According to vdW-DF-cx, a two-dimensional structure of In2SeS (Cm, monoclinic) (2 layers thick) (remark: doubtful) has a VBM depth below vacuum of 5.80 eV.

At the revPBE level, Sc4InN5 (C2/m) (remark: doubtful: it includes the strain energy of another functional's geometry) shows a heat of formation of -1.50 eV/atom.

According to DFT-PBEsol, α-PbO2-type TiO2 (001) (4.9-Å-thick slab) has a mean nearest-neighbor separation of 1.802 Å, an extent of the slab's atomic coordinates along the surface normal of 3.977 Å and a shortest interatomic contact of 1.796 Å.

According to DFT (LDA), Cu2GaBSe4 (I-4, tetragonal) has a calculated smallest direct gap of 0.905 eV.